Computed values

| crystal | space group | functional | average volume per atom [Å3/atom] |
|---|---|---|---|
| Fe2GeO5 | I41/amd, no. 141 | PBE+U | 12.5 |